DFT results

Q: What does GGA-PBEsol give for Al₄CoIr₅(110) (P4/mmm, tetragonal) (film 8.4 angstroms in thickness)?
A: The surface energy is 2.28 J/m².

Task: estimate the PET-MAD-S 1.6 (machine-learned potential) result for the (11-20) surface of ScZrCu4Ga2 (P-6m2) (8.3 Å film).
Answer: surface energy 1.77 J/m²